{"formula": "cubic SrTiO3 (Pm-3m) with Cl on 4.17% of the O sites (2.1×10²¹ cm⁻³)", "case": "periodic array of neutral dopants, at the undoped r2SCAN lattice", "xc": "DFT (r2SCAN)", "remark": "not checked against measurements; forms that distort the whole host were lower", "spin-orbit-induced change in the band-filling energy E_F − E_c of the undoped host at equivalent rigid-band electron doping [eV]": 0.010}
{"formula": "In2O3 (cubic, Ia-3) with a substitutional P content of 9.5×10²⁰/cm³ (3.12% of In lattice sites)", "case": "neutral dopants in a periodic supercell, site with 6 O neighbours, lattice fixed at the undoped host's r2SCAN values, site symmetry 2", "xc": "DFT (r2SCAN)", "remark": "not checked against measurements", "spin-orbit-induced change in the band-filling energy E_F − E_c of the undoped host at equivalent rigid-band electron doping [eV]": -0.002}